Calculations on a C atom (in C8H25N4Zr; bonded to 3 H and N; one of 8 alike) of reacted Zr(NMe2)4 (turned into C8H25N4Zr (with H from the slab, on O)) on α-quartz SiO2(0001) with 9.7 geminal silanols per nm² (coverage 0.70 per nm²) with PBEsol ΔSCF on r²SCAN+rVV10 geometries (remark: not checked against measurements; other products may be lower) yield a change in C 1s binding energy from that of C bonded to 3 H and N in tetrakis(dimethylamino)zirconium vapour of -0.16 eV.